DFT results

Zr substituting for Y in KYSiS4 in P21 (1 in 4) was studied in SOGGA11-X, where its calculated HOMO-LUMO energy gap ΔEHL equals 3.353 eV, its net spin magnetic moment per cell equals 1 Bohr magnetons and its maximum local spin moment equals 0.657 Bohr magnetons.
Within PBEsol, Rh substituting for Zn in zinc-blende ZnS in F-43m (3.7% Rh) is found to have a calculated HOMO-LUMO energy gap ΔEHL of 0.334 eV.
Within HSE06, a neutral zinc vacancy (VZn) in Zn2CrAl3O8 in R-3m, #166 (cell size N_atoms = 28) is found to have a calculated HOMO-LUMO energy gap ΔEHL of 0.986 eV, a net spin magnetic moment per cell of 4 Bohr magnetons and a maximum local spin moment of 1.979 Bohr magnetons.
Within BLYP, tellurium on the bromine site (TeBr) in K2PtBr4 (potassium tetrabromoplatinate(II)) in P4/mmm, #123 (1 out of 16) is found to have a calculated HOMO-LUMO energy gap ΔEHL of 0.083 eV.
Within HSE06, neutral interstitial lithium (Li(i)) in ordered InP0.625Sb0.375 in Cm, #8 (cell size N_atoms = 32) is found to have a calculated HOMO-LUMO energy gap ΔEHL of 0.000 eV.
A neutral copper vacancy (VCu) in MgH6Cu3O6Cl2 in P-3m1, #164 (cell size N_atoms = 36) was studied in HSE06, where its calculated HOMO-LUMO energy gap ΔEHL equals 0.519 eV, its net spin magnetic moment per cell equals 3 Bohr magnetons and its maximum local spin moment equals 0.745 Bohr magnetons.
A neutral tin interstitial (Sn(i)) in ZrTi2SnS8 in P2/m, #10 (cell size N_atoms = 24) was studied in LDA, where its calculated HOMO-LUMO energy gap ΔEHL equals 0.000 eV.
Sb substituting for Se (site 2 of 3) in HfSnSSe3 in P1 (1 in 18) was studied in rVV10, where its calculated HOMO-LUMO energy gap ΔEHL equals 0.000 eV.
Within r2SCAN0, a neutral zinc vacancy (VZn) in Sr2ZnO3 in Immm, #71 (cell size N_atoms = 30) is found to have a calculated HOMO-LUMO energy gap ΔEHL of 1.999 eV, a net spin magnetic moment per cell of 2 Bohr magnetons and a maximum local spin moment of 0.371 Bohr magnetons.
A neutral zirconium-on-vanadium antisite (Zr(V)) in ZrVO4 in P2/c, #13 (cell size N_atoms = 24) was studied in HSE06, where its calculated HOMO-LUMO energy gap ΔEHL equals 2.554 eV, its net spin magnetic moment per cell equals 3 Bohr magnetons and its maximum local spin moment equals 0.840 Bohr magnetons.
Within B3LYP, a neutral I interstitial in Ra2AsI in R-3m (28-atom cell) is found to have a calculated HOMO-LUMO energy gap ΔEHL of 1.281 eV and a net spin magnetic moment per cell of 1 Bohr magnetons.
Sb substituting for Ga in wurtzite GaAs in P63mc (1 in 18) was studied in r2SCAN, where its calculated HOMO-LUMO energy gap ΔEHL equals 0.000 eV.
Within RS-DDH, tin on the germanium site (SnGe) in Cs2GeClBr5 in I4mm, #107 (1 out of 4) is found to have a calculated HOMO-LUMO energy gap ΔEHL of 3.109 eV.
Within LDA, neutral interstitial hydrogen (H(i)) in Sn3Ge3Si in Cm, #8 (cell size N_atoms = 42) is found to have a calculated HOMO-LUMO energy gap ΔEHL of 0.000 eV.
Bi substituting for Se (next to 4 Zn) in Cd2Zn2SSe3 in P3m1 (1 in 12) was studied in HSE06, where its calculated HOMO-LUMO energy gap ΔEHL equals 0.000 eV.
Within r2SCAN, Fe substituting for Mn in quadruple perovskite CaCu3Mn4O12 in Im-3 (25% Fe) (remark: doubtful) is found to have a calculated HOMO-LUMO energy gap ΔEHL of 0.000 eV.